{"compound": "Sc4HfTiO10", "space_group": "Cm, No. 8", "system": "Cd on the Sc site (site 1 of 4), 1 in every 12 substituted", "method": "HSE06", "energy of substitution [eV]": 9.16}
{"compound": "La2Te3MoO12", "space_group": "Pnma, No. 62", "system": "Bi on the Te site (6-fold site), 1 in every 12 substituted", "method": "PBEsol", "energy of substitution [eV]": 1.27}
{"compound": "tetragonal silicon(IV) sulfide", "system": "In on the Si site, 1 in every 16 substituted", "method": "r2SCAN", "energy of substitution [eV]": 1.87}
{"compound": "La5Ir2Sn", "space_group": "Fmmm, No. 69", "system": "Al on the Sn site, 1 in every 4 substituted", "method": "vdW-DF-cx", "remark": "doubtful: it includes the strain energy of another functional's geometry", "energy of substitution [eV]": 1.40}
{"compound": "Ta5VSn2", "space_group": "P-4m2, No. 115", "system": "Sb on the Sn site, 1 in every 8 substituted", "method": "r2SCAN", "energy of substitution [eV]": -0.41}
{"compound": "epsilon-InSe", "space_group": "P-6m2", "system": "Na substituting for Se (site 2 of 2), 1 in 16", "method": "MACE-MPA-0+D3(BJ) (machine-learned potential)", "energy of substitution [eV]": 0.95}
{"compound": "MnPt4Pd3", "space_group": "C2/m, No. 12", "system": "Cu on the Pd site (next to 4 Mn and 8 Pt), 1 in every 12 substituted", "method": "PBEsol", "energy of substitution [eV]": -0.04}
{"compound": "LaScTl2Se4", "space_group": "P2/m, No. 10", "system": "Sn on the Sc site, 1 in every 4 substituted", "method": "r2SCAN", "energy of substitution [eV]": 4.13}
{"compound": "MoRuCoSi3", "space_group": "R3m", "system": "V substituting for Mo (4-fold site), 1 in 6", "method": "r²SCAN+rVV10", "energy of substitution [eV]": -0.66}
{"compound": "SrMg2Pt", "space_group": "R3m, No. 160", "system": "Ir on the Pt site, 1 in every 8 substituted", "method": "MACE-MPA-0 (machine-learned potential)", "energy of substitution [eV]": 1.21}
{"compound": "ScAgZrSe4", "space_group": "Imma, No. 74", "system": "Al on the Sc site, 1 in every 4 substituted", "method": "r2SCAN", "energy of substitution [eV]": 2.86}
{"compound": "wurtzite boron monophosphide", "space_group": "P6_3mc, No. 186", "system": "Pt on the B site, 1 in every 36 substituted", "method": "HSE06", "remark": "doubtful: it includes the strain energy of another functional's geometry", "energy of substitution [eV]": 3.43}